Simulation summary

[r²SCAN+rVV10] Pb2TeBr2 (R-3m) (remark: without LO-TO splitting): highest phonon wavenumber at q = 0 (without LO–TO splitting) = 133 cm-1